{"formula": "Cu6Tc5O16", "sg": "C2", "xc": "r2SCAN+U+rVV10", "gain of the lowest order found, collinear or not, over the try's own [meV per magnetic atom]": 0.0, "gain of a non-collinear order with the crystal held [meV per magnetic atom]": 0.0, "gain of a non-collinear order over the lowest collinear one [meV per magnetic atom]": 0.0, "gain of a non-coplanar order over the lowest flat or collinear one [meV per magnetic atom]": 0.0, "magnetisation with spins free to turn [T]": 0.00, "net moment per magnetic atom with spins free to turn [μB]": 0.00}